Formula & Space group & Functional & Result \\
\hline
Np2AsON & P3m1 & r2SCAN & interband imaginary permittivity ε″ at 0.5 eV 6.9; interband imaginary permittivity ε″ at 0.75 eV 14; interband imaginary permittivity ε″ at 1 eV 13; interband imaginary permittivity ε″ at 1.25 eV 14; interband imaginary permittivity ε″ at 1.5 eV 13; interband imaginary permittivity ε″ at 2 eV 16 \\
YPd$_2$Ag & P4/mmm & r2SCAN & interband imaginary permittivity ε″ at 0.5 eV 22; interband imaginary permittivity ε″ at 0.75 eV 30; interband imaginary permittivity ε″ at 1 eV 34; interband imaginary permittivity ε″ at 1.25 eV 35; interband imaginary permittivity ε″ at 1.5 eV 32; interband imaginary permittivity ε″ at 2 eV 23 \\
Ta$_2$SeS$_2$ & P2$_1$/m & r2SCAN & interband imaginary permittivity ε″ at 3 eV 9.6; interband imaginary permittivity ε″ at 5 eV 8.8 \\
EuAuP & P6$_3$/mmc & r2SCAN & interband imaginary permittivity ε″ at 3 eV 12; interband imaginary permittivity ε″ at 5 eV 8.1 \\